MACE-MPA-0 (machine-learned potential) run on Hf₄ZnO₂S (P6̄m2) finished: softest optical mode frequency at q = 0 (negative if unstable) = 41.96 cm^-1
DFT (PBEsol) run on K₅AuI₃Br (Cm) finished: ΔE_f = -1.3 eV atom⁻¹